crystal; symmetry; system; functional; lattice component of thermal conductivity (κl) [W/m-K]; isotopically pure lattice thermal conductivity [W/m-K]; κL at 100 nm grain size [W/m-K]; lattice thermal diffusivity αL [mm²/s]; anharmonic phonon linewidth as a percentage of phonon frequency (weighted by heat capacity)
lanthanum dioxide carbonate (La₂O₂(CO₃)); C2/c; at 300 K; r2SCAN; 2.8; 2.8; 2.0; 1.3; 2.6
C₂H₁₃B₁₁KNO; C2/m; at 300 K; r2SCAN+rVV10; 0.51; 0.51; 0.48; 0.31; 3.9